When La$_{3}$Si$_{2}$O$_{8}$F (space group C2/c, no. 15) is calculated with r2SCAN, the modulus of rigidity is 44.6 GPa, the Young's modulus E is 118 GPa, the lateral contraction ratio ν is 0.33, the D$_{calc}$ is 5.19 g/cm³, the bulk modulus under hydrostatic loading is 108 GPa and the universal anisotropy index A^U is 0.35.